## adsorbate-free Ti(0001) surface, ordered monolayer of the amine C10H6F17N (R-NH2 → RNH2*, R = 1H,1H,2H,2H-perfluorodecyl)
BEEF-vdW on rev-vdW-DF2 geometries results
remark: this kind of calculation missed its lab check; r2SCAN+rVV10's magnetism here may be an artefact; at one density or more, without spin, though the layer may be magnetic
most stable coverage by energy per molecule (among 2.25, 2.69 and 3.37): 3.37 molecules/nm²

## α-cristobalite SiO2(101) with 4.9 single silanols per nm², band of the symmetric C-H stretch of CH3 bonded to Si (3 modes per cell) at the reacting site before the step O-SiMe3* + Si2Cl6 → O-Si(SiCl3)Cl2* + SiMe3Cl (earlier: SiMe3(NMe2) binds at O-H and loses NMe2 as HNMe2; SiCl3 = trichlorosilyl), 1.6 nm² cell
DFT (PBEsol) results
average length of the bonds undergoing the stretching vibration: 1.104 Å